Calculated properties

Within LDA, a neutral Rb-site vacancy in RbMnSe₂ (rubidium manganese selenide) [I4̄m2] (36-atom cell) is found to have a density of states N(E) averaged over approximately EF ± 0.4 eV of 0.481 states/eV per atom, a spin polarization ratio near the Fermi energy of 97.47 %, a total magnetic moment per cell of 35 μ_B and a maximum atom-resolved spin moment of 4.074 μ_B.
An Al atom occupying a Ga lattice site in CuGaGe (copper gallium germanide) [F4̄3m] (1 in 8) was studied in LDA+SOC, where its density of states N(E) averaged over approximately EF ± 0.4 eV equals 0.337 states/eV per atom.